Simulation summary

v2-sregTM gives Rh₃Ni (Pm3̄m) a net magnetization of 0.55 Bohr magnetons per atom.